Simulation summary

Ti₄Ru₂NiAl₉ in P4mm, tetragonal / revTPSS / density of states within about 0.4 eV of the Fermi energy: 0.689 states/eV per atom